DFT results

NH3 adsorbed on Ru(0001) precovered with 1.3 dmpd per nm², 1.59 nm² cell, dmpd: 2,4-dimethylpentadienyl; rev-vdW-DF2; shortest interfacial N–Ru bond, adsorbate N to surface Ru 2.21 Å; max. N-H bond length (adsorbate) 1.03 Å